F<sub>6</sub>O<sub>2</sub>PSb in P-1
functional: PBE0+SOC
theoretical direct band gap: 7.739 eV

Al<sub>3</sub>Bi<sub>2</sub>GaN<sub>2</sub> in Cmm2, on the lattice of GaAl3N2Sb2
functional: MACE-MPA-0 (machine-learned potential)
remark: without LO-TO splitting
ω<sub>max</sub>(Γ): 719 1/cm